Calculated properties

Sc₂RuSi (space group Fm3̄m, No. 225), spin-orbit: if heavy by r²SCAN → phonon-limited resistivity at 300 K along the best direction in r2SCAN, with any correction for spin-orbit coupling 32.50 μΩ cm, ratio of the highest to the lowest resistivity by direction in r2SCAN, with any correction for spin-orbit coupling 1.00, phonon-limited resistivity at 77 K by Ziman's formula in r2SCAN, with any correction for spin-orbit coupling 6.09 μΩ cm, rise of the phonon-limited resistivity with temperature at 300 K in r2SCAN, with any correction for spin-orbit coupling 0.354 % per K, Drude lifetime of the electrons at 300 K 9.3 fs, plasma energy in r2SCAN 4.02 eV